{"compound": "Si(100)-(2×1), with one H on each dimer atom", "system": "loss peak (mostly the Si-H stretch of SiH bonded to three Si) in the infrared difference spectrum (after less before, reacting groups only, field normal to the surface, 20 cm-1 line width) of the step Si-H* + Si(nPr)(OMe)3 → Si-Si(nPr)(OMe)2* + MeOH, 1.2 nm² cell", "method": "r2SCAN+rVV10", "remark": "not checked against measurements; this method's intensities are noisy on Si and Ge, and weak ones by twofold or more; the product may have lower forms", "magnitude of the negative IR difference peak per cell, as the intensity of one line of equal height [km/mol]": 17}
{"compound": "α-cristobalite SiO2(101) slab bearing 4.9 single silanols (≡Si-OH) per square nanometer of surface", "system": "loss peak (mostly the O-H stretch of weakly hydrogen-bonded OH bonded to Si; the higher in wavenumber of 2 such) in the infrared difference spectrum (after less before, reacting groups only, field normal to the surface, 20 cm-1 line width) of the step O-HfCl3* + N2H4 → O-HfCl2(NHNH2)* + HCl (earlier: HfCl4 binds at O-H and loses Cl as HCl), supercell cross-section 1.6 nm²", "method": "r2SCAN+rVV10", "remark": "not checked against measurements; the product may have lower forms", "magnitude of the negative IR difference peak per cell, as the intensity of one line of equal height [km/mol]": 81}